Simulation summary

| Compound | Symmetry | Case | Method | Remark | Computed E_gap [eV] | experiment |
|---|---|---|---|---|---|---|
| Ag3Zn3Al2 | C2/m | (0 1 0) surface plane, 9.1 Å thick film | HSE06 | - | 0.00 | - |
| Zr6Cu2PN | C2/m | - | TM | - | 0.00 | - |
| Mg2PbS3 | P-3m1 | (11-20) surface plane, 9.5 Å thick film | HLE17 | - | 1.57 | - |
| CdInSbSe | - | (11-20) film, about 9 Å thick (on the ordered crystal's own axes), with Bi for the outermost Sb | HISS+SOC | - | 1.65 | - |
| Y5Ga4 | C2/m | - | PBEsol | - | 0.00 | - |
| LiMgPtSb | F-43m | (1 1 0) surface plane, 4.6 Å thick film | r2SCAN | - | 0.00 | - |
| TiRh8 | - | thin film exposing the (110) face, approx. thickness: 11 Å, orientation: {100} (parent cubic basis), substitution: Ru for outermost Rh | HSE06 | - | 0.00 | - |
| Cs2PbCl2Br2 | I4/mmm | - | HSE06 | - | 3.34 | - |
| Fe3Al | - | (10-10) film, about 9 Å thick ({10-10} on the underlying hexagonal axes), with Ni for the outermost Fe | HSE06 | - | 0.00 | - |
| Mn4FePtNi4 | P4/m | (1 1 0) surface plane, 18.8 Å thick film | HSE06 | - | 0.00 | - |
| MnPt3Cu | Cmcm | (0 0 1) surface plane, 3.9 Å thick film | r2SCAN | not the ground state | 0.00 | - |
| GeSSe | Pccm | - | r²SCAN50 | - | 4.64 | - |
| Nb3WSe8 | Cm | sheet, 2 layers | r²SCAN+D3(BJ) | - | 0.00 | - |
| Mg2SnSiAs4 | I-4 | (100) surface, 15.0 Å film | HSE06 | - | 1.60 | - |
| SrAg2Te2 | P-3m1 | (11-20) surface plane, 6.9 Å thick film | r²SCAN+rVV10 | - | 1.66 | - |
| Ta3Nb3Pt2 | R32 | (10-10) surface, 6.3 Å film | r2SCAN | - | 0.00 | - |
| YbMgGe | Pnma | - | r2SCAN | - | 0.00 | - |
| Hg2SSe | I-42d | (110) surface, 12.7 Å film | PBEsol+D3(BJ) | - | 0.36 | - |
| Ta2Ru | P4/mmm | (1 1 0) surface plane, 6.7 Å thick film | HSE06 | - | 0.00 | - |
| Mo3As2P | R32 | - | r2SCAN | - | 0.00 | - |
| CsAgTeS3 | P21/c | (001) surface, 8.2 Å film | PBEsol | - | 2.13 | bulk CsAgTeS3 (β-KAgTeS3 type): band gap = 2.4 eV |
| Co2Pt2Ni3 | C2/m | (1 0 0) surface plane, 12.0 Å thick film | HSE12s | - | 0.00 | - |
| ZnVO3 | Pnma | - | HSE06 | doubtful | 1.55 | - |
| InGaAl3As3Sb2 | C222 | - | HSE06 | - | 1.45 | - |